DFT results

Ag4ICl3 (Pm-3m, #221) | GW (G0W0 from HSE06) | calculated energy band gap 2.4 eV